Calculated properties

crystal  space group  case  theory  remark  result
Zr2OF5  I4/mmm  -  SevenNet-l3i5 (machine-learned potential)  -  G_VRH 38.34 GPa; aggregate Young's modulus Y (VRH) 102.9 GPa; Poisson's ratio (Voigt–Reuss–Hill average) 0.342
YInPb2O7  Imma  -  HSEsol  -  theoretical energy band gap 1.4 eV
FrKNaBi  P-3m1  -  BLYP+SOC  -  theoretical energy band gap 0.0 eV
orthorhombic Mo₃RuIrPt  Amm2  -1.2% [001] uniaxial strain  r2SCAN  -  average volume per atom 15 Å^3/atom
monoclinic Cs₂Hg₂Br₂I₃Cl  Pm  -1.6% [001] uniaxial strain  evGW0@r2SCAN  -  theoretical lowest direct band-gap energy E_dir 4.247 eV
tetragonal VNi  P4/mmm  -0.5% [001] uniaxial strain  TM  -  average volume per atom 12 Å^3/atom
Sr2MgSn3  Cm  -  vdW-DF3-opt1  -  ΔHf -0.6 eV/atom
rhombohedral Ti₂W₂C₃  R3̄m  -  MS1  doubtful: it includes the strain energy of another functional's geometry  ΔHf -0.2 eV/atom